First-principles data

[PBE0-D3(BJ)/SMD//B3LYP-D4 with 12 explicit outer waters] H⁺ release from [Au(C3H4N2)(H2O)3]³⁺ to form [Au(C3H4N2)(OH)(H2O)2]²⁺ in aqueous solution, ligand, in any protonation state: imidazole (remark: the same calculation in ωB97M-V/SMD missed its lab check; the method's mean absolute error on like measurements is 2.2 log units): negative base-10 logarithm of the acid dissociation constant at 25 °C = -3.0
[ωB97M-V/SMD//B3LYP-D4 with 12 explicit outer waters] the aqueous equilibrium [Pt(C2O4)(H2O)2] ⇌ [Pt(C2O4)(OH)(H2O)]⁻ + H⁺, ligand, in any protonation state: oxalate (remark: this method missed its lab check; the method's mean absolute error on like measurements is 1.6 log units): negative base-10 logarithm of the acid dissociation constant at 25 °C = 4.8, standard-state reaction Gibbs free energy (25 °C) = 27.1 kJ mol⁻¹